First-principles data

monoclinic KGaGeSe2S2 in C2 was studied in PET-OMAD-S+D3(BJ) (machine-learned potential), where its G_VRH equals 10.90 GPa, its Hill Young's modulus E_H equals 28.14 GPa, its highest Γ-point phonon frequency of the simulation cell equals 383.4 cm-1, its E_mix (ref. KGaGeS4 and KGaGeSe4, both I-4) equals 1.616 meV/atom, its polycrystalline Poisson's ratio ν (Hill average) equals 0.291 and its longitudinal wave velocity of the polycrystalline aggregate equals 3.125 km s⁻¹. tetragonal MgCoGe in P4/nmm (+1.5% (001) biaxial strain) was studied in optPBE-vdW, where its volume per atom equals 16 Å3/atom. hexagonal Nb2Al in P6_3/mmc was studied in MS0, where its density of electronic states g(E) within roughly 0.2 eV on either side of the Fermi level equals 0.706 states/eV per atom. Hf5Cu in P4/mmm was studied in HSE06 hybrid DFT, where its volume per atom equals 21 Å3/atom. Within MACE-MPA-0 (machine-learned potential), trigonal K3Ta2PO9 in P-3m1 is found to have an elastic constant C44 of 129.1 GPa, a polycrystalline Poisson's ratio ν (Hill average) of 0.221, a longitudinal wave velocity of the polycrystalline aggregate of 7.539 km s⁻¹, a shear sound speed (polycrystalline) of 4.513 km s⁻¹ and a Debye temperature Θ_D from the average sound velocity of 658.2 K. Experimentally, unstrained Pt (Fm-3m) has a band gap of 0 eV (a metal, no gap). Within LDA (VWN), Pt in Fm-3m (+2.25% biaxial strain in the (111) plane, other dimensions held) is found to have a computed VBM–CBM gap of 0.0 eV. Within BEEF-vdW, SrCa3S4 in Cmmm is found to have a shear sound speed (polycrystalline) of 3.612 km s⁻¹ and a Debye temperature Θ_D from the average sound velocity of 407.5 K. Within r2SCAN meta-GGA, trigonal Zn2SSe in P3m1 (ε_[0001] = +1.5%, uniaxial) is found to have a unit cell dimension a of 3.887 Å, a cell length c of 6.508 Å, a crystal density of 4.715 g/cm3, an average distance from each atom to its closest neighbor of 2.374 Å, a shortest S–neighbor distance in the first coordination shell of 2.350 Å and a longest S–neighbour distance in the first coordination sphere of 2.370 Å. Within PET-MAD-S 1.6 (machine-learned potential), hexagonal BaPtZn in P-6m2 is found to have an elastic constant C44 of 19.57 GPa, a polycrystalline Poisson's ratio ν (Hill average) of 0.334, a longitudinal wave velocity of the polycrystalline aggregate of 3.130 km s⁻¹, a shear sound speed (polycrystalline) of 1.563 km s⁻¹ and a Debye temperature Θ_D from the average sound velocity of 176.5 K. monoclinic AgInTe2O8 in C2/m (biaxially strained by +3% in the (001) plane, cell otherwise fixed) was studied in r2SCAN meta-GGA, where its lowest zone-centre optic mode frequency (negative when imaginary) equals 46.29 cm-1. Within MACE-MPA-0 (machine-learned potential), CaMgS2O8 in P-3m1 is found to have a formation energy per atom of -2.2 eV atom⁻¹. Within HSE03, YMoO4 in C2/c is found to have a maximum spin magnetic moment on a single atom of 0.553 μB.